Simulation summary

At the r2SCAN+rVV10 level, 2L-ZnIn2S4 (SG 186) (remark: this method failed a lab check: work of separation) shows an ideal work of separation of 0.288 J m-2.
According to r2SCAN meta-GGA, Y4CoIr in C2/c has a Vzz at the Ir nucleus of 14.3 ×10²¹ V/m² and a η of the EFG at Ir of 0.33.